Computed values

- W3Se5S, two-dimensional crystal: PET-OMAD-S+D3(BJ) (machine-learned potential) (remark: doubtful: the cell and its end members may not have kept one structure) E_mix (reference: WSe2 and WS2 sheets of the same type) -0.972 meV atom⁻¹
- W3SeS5, sheet: DFT-LDA (remark: doubtful: the cell and its end members may not have kept one structure) E_mix (reference: WSe2 and WS2 sheets of the same type) -0.140 meV atom⁻¹